Computed values

| Compound | Case | Functional | Remark | Average interatomic distance in the bonds that stretch [Å] | Cartesian interatomic force constant along the bond [eV/Å²] | Relative weight of the specified vibration in the band [%] |
|---|---|---|---|---|---|---|
| bare Ru(0001) | band of the symmetric Ru-C stretch of C bonded to two C and three Ru (mixed with the Ru-C stretch of CH bonded to two C and Ru; one mode per cell) at the reacting site after the step C5H5* → C5H4* + H* (earlier: Cp is adsorbed alone), 1.0 nm² cell | r²SCAN+rVV10 | the product may have lower forms | 2.254 | 3.8 | 42 |